Computed values

trigonal Mg2STe (P3m1) / GAM / calculated band-gap energy: 1.60 eV
tetragonal Ga2NAs (P-4m2) / r2SCAN+D3(BJ) / calculated band-gap energy: 0.00 eV
CdSnS2 (C2/m), +2.4% biaxial strain in the (001) plane, other dimensions held / GW (G0W0@r2SCAN) / calculated band-gap energy: 0.38 eV
monoclinic KCN (Cc) / mTASK / calculated band-gap energy: 8.00 eV